Calculated properties

According to HSE06, KZnCrF6 (space group P-31c) has a calculated smallest valence-to-conduction band separation at the same k-point of 5.99 eV.
At the r²SCAN level, Ga4InPt3Sr2 (space group P-4m2) shows a L* (CIELAB colour) of 82, a CIELAB a* of 1, a CIE 1976 b* coordinate of 5 and a colour coordinate C* (CIELAB) of 5.